Q: What does revTPSS give for InPO4 in I-4 (remark: doubtful: it includes the strain energy of another functional's geometry)?
A: The formation energy from the elements is -1.90 eV per atom.

Task: estimate the hybrid DFT (HSE06) result for Hf2MoPd in Fm-3m, no. 225 (remark: doubtful: it includes the strain energy of another functional's geometry).
Answer: formation energy from the elements -0.46 eV per atom

Q: What does vdW-DF3-opt1 give for ordered Ga0.4Al0.6Bi in I-4m2, no. 119?
A: The formation energy from the elements is 0.05 eV per atom.

Task: estimate the optB88-vdW result for AuCN in P6mm, no. 183.
Answer: formation energy from the elements 0.29 eV per atom